Calculated properties

SnInTlHgI4 in Cm by BLYP (remark: doubtful: it relaxed to a cell whose proportions differ from the given one's by over 8%) → mean atomic volume 51.2 Å³ per atom
MgMoZr2 in P4/mmm by SCAN → ΔEf -0.04 eV/atom
Sn4Ni2Pd in R-3m, at 4 GPa by HSE12 → theoretical bandgap 0.00 eV
Pb3ZrTi2O9 in P4mm by DFT (PBEsol) (remark: doubtful: it relaxed to a cell whose proportions differ from the given one's by over 8%) → theoretical lowest direct bandgap 2.069 eV
KSeO4 in P-1 by MACE-MPA-0 (machine-learned potential) → Debye temperature ΘD from the average sound velocity 219.6 K
CaPbF4 in P4/mmm by GLLB-SC (remark: doubtful) → hole conductivity effective mass (directional harmonic mean) 2.595 m_0
Al3GaS2Se4 in Cm by DFT (r2SCAN) → hole conductivity effective mass (directional harmonic mean) 0.507 m_0, maximum zone-centre vibrational frequency of the computational cell 493.6 cm⁻¹, energy of mixing ΔE_mix (reference states: Ga2SSe2 and Al2SSe2, both in space group I41md) 1.710 meV atom⁻¹
HgAu2SiS3Se in Cm by DFT (PBEsol) (remark: doubtful: it relaxed to a cell whose proportions differ from the given one's by over 8%) → ΔEf -0.20 eV/atom
Co2RhTi in I4/mmm, at 4.5 GPa by HISS → mean atomic volume 11.7 Å³ per atom
In3Sc2Ca in P4/mmm by HISS → theoretical bandgap 0.00 eV
SO3 in P2_1/c, +3% biaxial strain in the (010) plane, other dimensions held by rVV10 → elastic strain energy 2.077 meV atom⁻¹, average in-plane stress (σxx + σyy)/2 (tensile > 0) 0.736 GPa
NbAlO4 in F-43m by DFT (r2SCAN) → mean atomic volume 23.6 Å³ per atom
PdNiMo2Ti8 in I4/mmm by PET-OMat-S (machine-learned potential) (remark: without LO-TO splitting) → highest phonon wavenumber at q = 0 (without LO–TO splitting) 259 cm⁻¹
ordered Mg0.5Cd1.5GeO4 in R-3m by DFT (PBEsol) → mean atomic volume 11.9 Å³ per atom
ordered Na1.25Li0.75S in Pm by DFT (r2SCAN) → ΔEf -1.33 eV/atom
ZnIrNb2 in P4/mmm by DFT (r2SCAN) → product of resistivity and electron mean free path in the ab plane 6.331 10⁻¹⁶ Ω m², ρλ product along [001] 15.07 10⁻¹⁶ Ω m²